DFT results

With RPBE, we obtain for a lone Co adatom on an In-doped Co(0001) surface (1/4 of top-layer sites substituted) (remark: the same calculation in r2SCAN+rVV10 missed its lab check on metal adatoms; the added element's arrangement is assumed; one such structure, met by chance) a ΔE_ads relative to the free atom, after incorporation into or rearrangement of the surface of -4.321 eV.
Calculations on an isolated Ru adatom at the A-type step (square microfacet) of Ru(0001), with every third edge site occupied by Sn with DFT-PBEsol (remark: the same calculation in r2SCAN+rVV10 missed its lab check on metal adatoms; functionals disagree on its spin; the added element's arrangement is assumed; one such structure, met by chance) yield a ΔE_ads relative to the free atom, after incorporation into or rearrangement of the surface of -7.732 eV.
With r2SCAN+rVV10, we obtain for a single Mo adatom on the Cu_0.75Si_0.25 top layer of Cu(100) (remark: this method missed its lab check on metal adatoms; functionals disagree on its spin; the added element's arrangement is assumed; one such structure, met by chance) a ΔE_ads relative to the free atom, after incorporation into or rearrangement of the surface of -3.716 eV.
Calculations on an isolated Rh adatom on Cl-terminated Si(100)-(2×1) (one Cl per dimer atom) with r2SCAN+rVV10 (remark: this method missed its lab check on metal adatoms; may depend on the cell and k-mesh; one such structure, met by chance) yield a ΔE_ads relative to the free atom, after incorporation into or rearrangement of the surface of -4.953 eV.